Computed values

Within PBEsol ΔSCF on r2SCAN+rVV10 geometries, a surface Rh atom (bonded to 9 Rh, and to 2 C of the adsorbate; 0.1 Å above the adsorbate-free surface's top heavy atom; one of 2 alike) beside intact adsorbed pyridine on pristine rhodium (111) substrate (areal coverage of 1.01 per square nanometer) (remark: its lab check passed, but had no case like this) is found to have a Rh 3d5/2 core-level binding energy (CLBE, Fermi-level reference, aligned to one measured peak) of 307.09 eV and a Rh 3d5/2 BE shift from the substrate signal of -0.13 eV.
A Ga atom (bonded to 4 O at 1.82 to 1.91 Å) in non-crystalline In–Ga–Zn oxide with [In]:[Ga]:[Zn] = 1:1:2 (sample 4, generated by quenching, no defect introduced) was studied in DFT-r2SCAN (remark: such values missed their lab check; a learned potential made the glass), where its ⁷¹Ga quadrupole coupling constant (C_Q) equals 19.0 MHz and its EFG tensor asymmetry equals 0.44.
Within DFT-PBEsol, wurtzite Al0.67Sc0.33N with Ca on 2.08% of the cation sites and Ti on 2.08% of the cation sites (stress-free, one quasi-random Al30Sc16TiCaN48 cell, single domain) (remark: not checked against measurements) is found to have an elastic constant C11 of 286 GPa, an elastic constant C12 of 147 GPa, an elastic constant C13 of 132 GPa, an elastic constant C33 of 173 GPa and an elastic constant C44 of 95 GPa.
wurtzite AlN with Gd on 8.33% of the cation sites ((0001) film at +3% biaxial strain, one quasi-random Al44Gd4N48 cell, uniform polarization reversal through the layered hexagonal structure) was studied in r2SCAN+rVV10 (remark: this method missed its lab check; real films switch at far lower fields), where its intrinsic switching field from the maximum slope of the energy path, forward equals 23.5 MV/cm and its intrinsic coercive field for backward switching, from the steepest slope of the energy path equals 23.4 MV/cm.
O-for-S substitution in a freestanding 1T-phase ZrS2 monolayer was studied in rev-vdW-DF2 (remark: not checked against measurements), where its neutral formation energy from O2 gas and α-S equals -2.52 eV.
Within RPBE//r2SCAN+rVV10, the reaction In* + 3 F* + 2 HCOOH(g) → In vacancy + InF(HCOO)2(g) + 2 HF(g) at a top In atom (originally bonded to 3 O and 3 F) on fluorine-terminated bixbyite-type In2O3(111) with a F surface density of 3.4 nm⁻² (1.78 nm² surface cell) (remark: r2SCAN+rVV10 missed its lab check on which materials etch) is found to have an overall reaction energy, normalised to the number of atoms removed of 3.18 eV.
the gas-phase electron–RuCl2(CO)4 collision process yielding the RuCl(CO)4⁺ fragment ion, a neutral Cl atom and 2 free electrons was studied in ωB97M-V//ωB97X-D3(BJ) (remark: not checked against measurements), where its thermochemical threshold E_th(0 K) equals 10.72 eV.
Within r2SCAN+rVV10//rev-vdW-DF2, the reaction O2* → 2 O* on Ir(111) precovered with 1.9 (EtCp) per nm² (1.61 nm² cell) (remark: the same calculation in rev-vdW-DF2 missed its lab check on clean surfaces' barriers; the clean surface's cell may differ in width) is found to have a transition-state energy relative to that on the clean surface, both referenced to the gas phase of -0.13 eV.
The ligand transfer F* + Ga(CH3)3 → CH3* + GaF(CH3)2, which hands CH3 to a top Si atom (originally bonded to 3 O and 1 F) on α-cristobalite SiO2(101) with 4.9 F atoms per nm² (1.63 nm² surface cell) was studied in ωB97M-V//r2SCAN+rVV10 with a CCSD(T) cluster correction (remark: r2SCAN+rVV10 missed its lab check on barriers), where its E_a from the adsorbed state equals 1.19 eV, its E_TS relative to the separated reactants equals 0.78 eV, its transition-state energy relative to the adsorbed products equals 1.05 eV and its max_(i<j) (E_j − E_i) along the reaction path, including desorption equals 1.19 eV.
Within DD-r2SCAN, Re on C's site in C (Fd-3m) (in its lowest form at each charge) is found to have a lowest principal value of the force dipole tensor at defect charge q = 0 (positive when it dilates the crystal) of 40.4 eV, an intermediate principal elastic dipole component, charge 0 (sign convention: positive = expansive) of 40.4 eV and an elastic dipole tensor, max. principal value (q = 0, > 0 for expansion) of 47.0 eV.
polar orthorhombic (Pca21) Hf0.5Zr0.5O2 with Te on 6.25% of the cation sites (stress-free, one quasi-random Hf15Zr15Te2O64 cell, lowest unconstrained path found for polarization reversal in 32 formula units) was studied in HSE06 on r2SCAN+rVV10 geometries, where its calculated energy band gap (at the transition state) equals 4.5 eV.
Within DFT (LDA), non-polar orthorhombic (Pbcn) HfO2 with uncompensated vacancies on 1.56% of the O sites (clamped to the polar phase's (001) plane at -2% biaxial strain, in its own lowest orientation, Hf32O63 cell) (remark: not checked against measurements) is found to have a ΔE relative to the polar Pca2_1 film of 103.3 meV per formula unit.
Within PBE0-D3(BJ)//ωB97X-D3(BJ), the electron-attachment-induced fragmentation of vapor-phase WO2(OH) into WO(OH)⁻ and neutral O (remark: not checked against measurements; a ground state's spin is unsure) is found to have a thermochemical threshold E_th(0 K) of 5.79 eV.
Within DFT-HSE06, a pair made of a substitutional boron atom and a substitutional zinc atom (BSi–ZnSi) in Si (charge 0, spin 1/2, about Cs symmetry, nucleus: Si with 4 Si at 2.36 to 2.37 Å, 3.81 Å from the atom with the most spin, mean of 2 alike, the higher in isotropic coupling's size of 2 such) (remark: the ground state is unsure; probably depends on the cell's size) is found to have a net unpaired spin inside the atomic Voronoi polyhedron of 0.030 electrons, a local s-channel spin population (PAW-sphere projection) of 0.001 electrons, a p contribution to the site's PAW-sphere spin magnetisation of 0.013 electrons and an integrated d spin density inside the atomic PAW sphere of 0.001 electrons.
A Ga atom (neighbours O at 1.80, 1.86 and 1.87 Å; H at 1.62 Å; nearest metal In at 3.01 Å; 1.62 Å from the defect) at an O vacancy holding one H (charge +1; as H on metal; the missing O was bonded to 1 In and 2 Ga; nearest metals Ga at 1.7 Å, In at 2.2 Å, Ga at 2.4 Å, Ga at 2.7 Å and Ga at 3.5 Å) in amorphous indium gallium oxide with an atomic In:Ga ratio of 3:1 was studied in HSE06 ΔSCF on r2SCAN geometries (remark: not checked against measurements; a learned potential made the glass; without the cell's charged background, about 0.2 eV higher per unit of positive charge), where its core-electron binding energy shift ΔCEBE of Ga 2p from the Ga mean in the defect-free film equals 0.04 eV.
the surface reaction SiCl2F(ads) → SiClF(ads) + Cl(ads) on C49-TiSi2(021) with Si termination (lattice parameters a < c < b) was studied in harmonic transition-state theory on RPBE//rev-vdW-DF2 (remark: the barrier may be too low, as DFT didn't follow the whole path), where its log10(k_f/s⁻¹) at 200 °C equals 7.4, its log10(k_f/s⁻¹) at 300 °C equals 8.4, its log10(k_f/s⁻¹) at 400 °C equals 9.0 and its base-10 logarithm of the per-site reverse rate constant in s⁻¹ at 300 °C and unit coverages equals 5.0.
Within r2SCAN+SOC, B2 RhAl (Pm-3m) (remark: not checked against measurements) is found to have an A_FS (sum of spin-up and spin-down) of 17.5 Å⁻², an average carrier speed at the Fermi level of 8.65 ×10⁵ m/s and a g(E_F), electronic density of states per atom at the Fermi level of 0.218 states/(eV atom).
the gas-phase reaction AsCl2(NEt2) → AsCl2 + NEt2 was studied in PBE0-D3(BJ), where its r(As-N), leaving ligand, reactant geometry equals 1.796 angstrom, its cumulative Wiberg-Mayer bond order of the leaving ligand to the remaining fragment equals 1.02, its relaxed force constant of the bond that breaks equals 341 N/m, its sum of Bader atomic charges over the leaving ligand in the reactant equals -0.40 e and its electronic dissociation energy to unrelaxed fragments equals 273 kJ mol⁻¹.
Within DFT-PBEsol, oxygen atoms randomly occupying nitrogen lattice sites in W2N (I41/amd) (concentration 19% on the nitrogen sublattice, 6.2 per 100 sites overall) is found to have a shortest O–O distance of 2.47 angstrom, a smallest separation between any oxygen atom and its nearest nitrogen neighbour of 2.57 angstrom, a smallest separation between any oxygen atom and its nearest tungsten neighbour of 2.04 angstrom, a shortest N–N distance of 2.74 angstrom, a smallest separation between any nitrogen atom and its nearest tungsten neighbour of 2.02 angstrom and a shortest W–W distance of 2.61 angstrom.
Within rev-vdW-DF2, the reaction Ni(tmeda)Cl2* + SiH3* → Ni(tmeda)Cl* + SiH3Cl* on Ni-terminated δ-Ni2Si(100) (axes b < a < c) (tmeda: tetramethylethylenediamine) is found to have a d(Ni–Cl) at the transition state for the bond being cleaved of 2.38 angstrom, a Cl-Si bond length in the transition state (forming bond) of 2.78 angstrom, a magnitude of the imaginary vibrational wavenumber at the saddle point, slab kept rigid of 63 cm⁻¹, a net adsorbate charge at the transition state from Bader analysis of -0.10 e and a ΔE_ZPE‡ for the forward reaction of -0.08 eV.
the product complex of the gas-phase protolysis Rh(CH2CHCH2)3 + HCOOH → Rh(CH2CHCH2)2(HCOO) + CH3CHCH2 (singlet) was studied in ωB97X-D3(BJ), where its H–C distance (bond formed in the reaction) equals 1.10 angstrom and its MBO of the H–C bond that forms in the reaction equals 0.96.
An ordered monolayer of the carboxylic acid C3H6O2 (R-COOH → RCOO* + ½ H2, R = ethyl) on bare Co(0001) (4.76 molecules per nm², 1 per cell) was studied in optB88-vdW on rev-vdW-DF2 geometries (remark: this kind of calculation missed its lab check; such changes were mostly too negative; noisy by about 0.05 eV), where its work function shift ΔΦ on coating equals -1.57 eV.
Within r2SCAN+rVV10, Hf0.5Zr0.5O2:Ca (Pca2₁, 6.25% cation-site substitution, 3.12% of O sites vacant for charge balance) ((111) epitaxial film, +2% biaxial strain, alloy modeled by one Hf15Zr15Ca2O62 SQS) is found to have an effective coordination number (ECN) of O of 3.3 and a d_mean(O), bond length of 2.145 angstrom.
Within transition-state theory on r2SCAN+rVV10, the reaction HfCl4 → HfCl3* + Cl* at a full inhibitor layer of diethyl disulfide (bound by Et2S2 → 2 C2H5S*; 2.5 per nm²), less one molecule per cell, on clean (0001) surface of ruthenium (cell footprint 1.57 nm², gas pressure set to 10 Pa) (remark: not checked against measurements; from a constrained structure, not a true saddle; the inhibitors move aside, over an unknown barrier; the product can fall back, so it assumes a further step that takes 1 s; with estimated vibrations) is found to have a log10 of the net rate per site in s⁻¹ at 150 °C, ignoring competing reactions of -1.4, a log10 of the net rate per site in s⁻¹ at 250 °C, ignoring competing reactions of -1.0 and a log10 of the net rate per site in s⁻¹ at 350 °C, ignoring competing reactions of -0.8.